BaIr (space group R-3m) by r2SCAN+rVV10 => density of states within about 0.4 eV of the Fermi level 0.791 states/eV per atom, largest spin moment on one atom 0.533 μB
Ta2Pt3S2Se8 (space group P-1), Nb substituting for Ta, 1 in 4 by SOGGA11 => density of states within about 0.4 eV of the Fermi level 0.298 states/eV per atom
Nb$_2$Ru$_7$Al$_5$ (space group P2/m), neutral antisite Nb on the Al sublattice (NbAl) (next to 6 Al and 8 Ru), simulation box of 28 atoms by GGA-PBEsol (remark: doubtful: the average over energy may be far from the value at the Fermi level itself, and can even change the other way) => density of states within about 0.4 eV of the Fermi level 0.433 states/eV per atom
Sc$_4$BiSe$_2$ (space group P2$_1$/m), neutral missing Sc atom (VSc) (8-fold site), simulation box of 28 atoms by HSE03 => density of states within about 0.4 eV of the Fermi level 0.564 states/eV per atom
Ta2Au (space group P4/nmm) by r2SCAN+SOC => density of states within about 0.4 eV of the Fermi level 0.670 states/eV per atom
intermetallic WMoIr3Co3 (space group P-6m2, No. 187), Pd_Co, 1 in every 9 substituted by GGA-PBEsol => density of states within about 0.4 eV of the Fermi level 0.779 states/eV per atom, spin polarisation near the Fermi level 1.31 %, net spin moment of the cell 3.911 μB, largest spin moment on one atom 0.658 μB
BaVO2H (space group Pmmm), F substituting for O, 1 in 12 by HSE => density of states within about 0.4 eV of the Fermi level 0.058 states/eV per atom, spin polarisation near the Fermi level 99.68 %, net spin moment of the cell 13 μB, largest spin moment on one atom 1.686 μB
Pt2CuIn4 (space group R-3m) by MS-PBEl => density of states within about 0.4 eV of the Fermi level 0.436 states/eV per atom